Calculated properties

Pb3SbY4Zr4 in I4mm; DFT-PBEsol; near-Fermi-level density of states (DOS, window half-width ≈ 0.4 eV) 0.842 states/eV per atom; maximum zone-centre vibrational frequency of the computational cell 213.5 cm-1
AgPd in P4/nmm, 4 + 4 superlattice; DFT (r2SCAN); near-Fermi-level density of states (DOS, window half-width ≈ 0.4 eV) 0.851 states/eV per atom
Au2GeS4Zn in I-4; OFR2; heat of formation -0.28 eV/atom
C4NbTa2V in P4/mmm; mBEEF; near-Fermi-level density of states (DOS, window half-width ≈ 0.2 eV) 0.423 states/eV per atom
Hg2Te3Zn in I212121; hybrid DFT (HSE06) (remark: doubtful: it includes the strain energy of another functional's geometry); energy of mixing ΔE_mix (reference states: ZnTe and HgTe, both in space group P6422) 10.34 meV per atom
SrYNO in P4/mmm; SCAN; average volume per atom 15.8 Å³ per atom
ordered CsAl0.5Ga0.5F4 in I4/mmm; AK13; conduction-band effective mass 0.99 m_0
MgSi2SrZn in I-4m2; SCAN; near-Fermi-level density of states (DOS, window half-width ≈ 0.2 eV) 0.188 states/eV per atom
InGa5Se5S in Cm, at 1 GPa; rVV10; computed smallest valence-to-conduction band gap at the same k-point 0.314 eV
NiS2 in Pnnm; PBEsol+DMFT; largest screened d-shell local moment in the paramagnetic phase 0.437 μ_B; maximum instantaneous local moment of a d shell 1.123 μ_B; ratio of the quasiparticle effective mass to the band mass 1.822
AlFe4Pb2V in R-3m; DFT (r2SCAN); calculated density 10.86 g/cc; mean nearest-neighbour distance 2.592 Å; unit-cell edge length a 4.248 Å; unit-cell parameter c 21.01 Å; ⟨d⟩ from the Pb site to its 8 NNs 2.610 Å
Zn2HfSnO6 in R3; r²SCAN-L (remark: doubtful); directionally averaged hole effective mass (harmonic mean) 2.276 m_0
Br4Ca3PbTe2 in Pm; DFT (LDA); conduction-band effective mass 0.43 m_0
PbRh2Sn3 in Fmm2, under an applied pressure of 12 GPa; hybrid DFT (HSE06); computed band gap 0.00 eV
ordered Ag2Te0.25Se0.75 in P1; PET-OMAD-S+D3(BJ) (machine-learned potential) (remark: doubtful: it relaxed to a cell whose proportions differ from the given one's by over 8%); polycrystalline transverse sound velocity 1.361 km s⁻¹; θ_D from elastic constants 173.2 K
Ba3Bi2OSr in Immm; r²SCAN+rVV10 (remark: doubtful: the cell and its end members may not have kept one structure); energy of mixing ΔE_mix (reference states: Ba4Bi2O and Sr4Bi2O, both in space group I4/mmm) -15.03 meV per atom